Computed values

4H-carborundum, interstitial Ta, 4H polytype, charge +3, no free-carrier scattering, averaged over directions / PBEsol (partly with r2SCAN force constants) + T-matrix and Boltzmann transport (remark: the same calculation in r2SCAN missed its lab check on dopants that give free carriers; the defect's scattering is probably a little low; rough, as it's largely extrapolated to long waves; from a small supercell, whose images affect the defect strongly) / phonon heat conductivity for 1 × 10²¹ defects per cubic centimeter at 300 K: 27.4 W m⁻¹ K⁻¹
α-gallia, interstitial Mg, charge +2, no free-carrier scattering, 1e20 defects/cm³, averaged over directions / r2SCAN + T-matrix and Boltzmann transport (remark: this method missed its lab check on dopants that give free carriers; the defect's scattering is probably a little low) / κ_L (300 K, boundary MFP 20 nm): 5.09 W m⁻¹ K⁻¹ / κ_L (300 K, boundary MFP 100 nm): 7.54 W m⁻¹ K⁻¹ / κ_L (300 K, boundary MFP 1000 nm): 11.1 W m⁻¹ K⁻¹